Within PBE, MgZn5O6 (Cm) ((001) biaxial strain, ε = -1.5%) is found to have a first-shell O bond distance (max.) of 2.010 angstrom and a perpendicular strain ε⊥ along the (001) normal of 1.659 %.